First-principles data

r2SCAN meta-GGA gives BiGaS2Te (Imm2) a mean electron effective mass of 0.79 electron masses. DFT-LDA gives InGa2AlP4 (Pm) a mean electron effective mass of 0.16 electron masses. RPBE gives CaIn2P2 (P63/mmc) (remark: doubtful) a mean electron effective mass of 0.24 electron masses. GGA-PBEsol gives monoclinic Sc2O3 (C2/m, monoclinic) a mean electron effective mass of 2.45 electron masses.